Computed values

At the SevenNet-0 (machine-learned potential) level, 3C-CSi shows an energy relative to the R3m structure of -665.5 meV/atom.